Calculated properties

We ran dielectric-dependent range-separated hybrid r²SCAN on the As adatom defect in free-standing monolayer WSe2 (2H phase) and found that its most stable charge with Fermi level in mid gap is 0.00 e, its highest stable charge is 1 e and its lowest stable charge is -1 e. When the band of the symmetric Al-O stretch of OH bonded to Al (mixed with the Al-O stretch of O bonded to Al and Si; bend of OH bonded to Al; one mode per cell) at the reacting site before the step Al-O-H* + Hf(NMe2)4 → Al-O-Hf(NMe2)3* + HNMe2 (earlier: AlMe3 monomer binds at O-H and loses Me as CH4, then H2O replaces the grafted group's Me with OH, releasing CH4 (twice)) on SiO2(101) (α-cristobalite, 4.9 single silanols/nm²) (A_cell = 1.6 nm²) is calculated with rev-vdW-DF2, the mean length of the stretching bonds is 1.740 Å.